Computed values

Zn3SSe2 in I-4m2, +2.4% biaxial strain in the (001) plane | B3LYP | theoretical Eg (direct) 2.725 eV
ScFrTe2 in P6_3/mmc, hexagonal | PET-MAD-S 1.6 (machine-learned potential) | ΔEf -1.44 eV/atom
RbNaO in R-3m | DFT-PBEsol (remark: doubtful: it relaxed to a cell whose proportions differ from the given one's by over 8%) | CBM effective mass 0.33 m_0
Al2NP in P-4m2, tetragonal | hybrid DFT (HSE06) | ΔEf -0.86 eV/atom
Al3CuW4 in P3m1, trigonal | BLYP | electronic DOS in a window of about ±0.2 eV centered on the Fermi energy 0.619 states/eV per atom
FeCrTa2 in Fm-3m, cubic, (001) biaxial strain, ε = +3% | DFT (r2SCAN) (remark: without LO-TO splitting) | ω_max(Γ) 305 1/cm
L21 Fe2MnSi, (110) biaxial strain, ε = +1.6% | hybrid DFT (HSE06) | electronic DOS in a window of about ±0.2 eV centered on the Fermi energy 0.328 states/eV per atom | spin polarization ratio near the Fermi energy -23.06 % | maximum local spin moment 3.734 μB
Zr2CO in R-3m, rhombohedral | DFT-PBEsol | ΔEf -1.92 eV/atom
Cs2SrCaAs2 in P-4m2 | DFT (r2SCAN) | average volume per atom 39.3 Å³/atom
4H-copper | HSEsol | theoretical Eg 0.00 eV [observed: Cu (Fm-3m): band gap = 0 eV (a metal, no gap)]
La2ScCu in P4mm | DFT (LDA) | ΔEf -0.05 eV/atom
Sr2WO5 in C2/c | GAM (remark: doubtful) | average volume per atom 15.5 Å³/atom
Al2Ga3P3N2 in R3m, rhombohedral | DFT (r2SCAN) | average volume per atom 16.4 Å³/atom
MgAu2Hf in P4/mmm, tetragonal | r2SCAN-L | ΔEf -0.47 eV/atom
Pt5TiP in P4/mmm, tetragonal | PET-OMat-S (machine-learned potential) | lowest zone-centre optic mode frequency (negative when imaginary) 73.07 1/cm
MgHfF6 in Fm-3m | DFT (LDA) | average electronic part of the relative permittivity 2.000 | long-wavelength index of refraction (isotropic average) 1.414 | optical anisotropy Δn (ne − no) 0.000